Calculated properties

Task: estimate the optB88-vdW//r2SCAN+rVV10 result for the reaction TiCl4 → TiCl3* + Cl* at a full inhibitor layer of butanethiol (bound by BuSH → C4H9S* + ½ H2; 5.6 per nm²) on clean TiN(100) (1.78 nm² cell) (remark: not checked against measurements; other bonds change too; the inhibitors move aside, over an unknown barrier; the reference layer relaxed to a lower form).
Answer: reaction energy to the adsorbed products, relative to the separated reactants 0.93 eV

Q: What does optB88-vdW//rev-vdW-DF2 give for the reaction of AlCl* with H* forming Al* and HCl* on Al/Sc-terminated Al₃Sc(111) (remark: this method puts whole depositions too far uphill)?
A: The reaction energy with each species adsorbed separately is 1.78 eV.